First-principles data

1. amorphous GaZnO_x (Ga/Zn = 1/2), Ga atom (with a share of the trapped electrons; neighbours O at 1.89, 1.93 and 1.94 Å; nearest metal Zn at 2.47 Å; 1.49 Å from the defect) at an O vacancy (charge 0; the missing O was bonded to 1 Ga and 2 Zn; nearest metals Ga at 1.5 Å, Zn at 1.5 Å, Zn at 2.1 Å, Ga at 3.2 Å and Zn at 3.4 Å): r²SCAN (remark: a learned potential made the glass) additional s electron count in the atom's sphere compared with its defect-free value 0.10